crystal & symmetry & method & result \\
\hline
In$_3$Te$_2$(0001) & P$\bar{3}$m1 & RPBE & energy of adsorption of CO (GGA-RPBE) -0.01 eV; energy of adsorption of COOH (GGA-RPBE) 0.88 eV; RPBE adsorption energy difference (CO minus COOH) -0.89 eV \\
Zn$_2$P$_2$O$_7$ & C2/c & DD-r2SCANH with spin-orbit coupling & E$_g$^dir − E$_g$ (DD-r2SCANH) 0.00 eV \\
ScBiO$_4$ & P4/m & DFT (r2SCAN) & shear modulus G 28 GPa; E-modulus 75 GPa \\
GaMg$_2$NaTe$_4$ & I$\bar{4}$2m & r2SCAN+rVV10 & theoretical density 4.05 g/cm³; decomposition energy ΔE$_d$ (compound minus competing phases) 29 meV atom⁻¹; cohesive energy 3.07 eV atom⁻¹ \\